First-principles data

According to r2SCAN, an Auᵢ center in AlN (in the most stable geometry along its diffusion pathway) (remark: not checked against measurements) has a relaxation volume (charge +1, Fermi level at the valence band top) of 20.3 Å³ and a relaxation volume (charge +1, Fermi level at the conduction band bottom) of 27.1 Å³.

At the CCSD(T)//PBE0-D3(BJ) level, the gas-phase reaction SiCl3(NMe2) → SiHCl3 + MeN=CH2 (remark: not checked against measurements) shows an activation enthalpy at 298 K (one step) of 322.8 kJ/mol.

According to r2SCAN, Fe_Ir at the (110) APB in cubic AlIr in No. 221 (fault vector 1/2[1-11], slid laterally off the ideal configuration) has a Bader charge of Fe (on the site nearest the fault plane) of -0.41 e, a distance from Fe to its nearest atom (on the site nearest the fault plane) of 2.578 Å, a Bader charge of Fe (far from the fault) of -1.07 e, a distance from Fe to its nearest atom (far from the fault) of 2.531 Å and a relaxation volume (far from the fault) of -4.3 Å³.

According to HSE06 + one-dimensional multiphonon theory, Co on Si's site in 4H-SiC in P63mc (on the hexagonal site of Si, net spin 1 μB at charge 0 and 2 μB at charge -1, in a metastable form at charge -1) (remark: from an extrapolated curve; other routes probably dominate; such values missed their lab check badly, and real capture can be far faster) has a direct multiphonon capture cross-section at 150 K (hole capture at charge -1) of 7.3e-18 cm², a direct multiphonon capture cross-section at 450 K (hole capture at charge -1) of 9.3e-18 cm², a direct multiphonon capture coefficient at 300 K (hole capture at charge -1) of 5.6e-11 cm³/s and an activation energy of the capture cross-section near 300 K (hole capture at charge -1) of 0.01 eV.